DFT results

antipolar orthorhombic (Pbca) Hf0.5Zr0.5O2 with Mg on 6.25% of the cation sites and compensating vacancies on 3.12% of the O sites, clamped to the polar phase's (111) plane at +2% biaxial strain, in its own lowest orientation, one quasi-random Hf15Zr15Mg2O62 cell by r²SCAN+rVV10 → mean Bader net atomic charge on magnesium 1.77 e, mean Bader net atomic charge on hafnium 2.73 e, mean Bader net atomic charge on zirconium 2.69 e, mean Bader net atomic charge on oxygen -1.37 e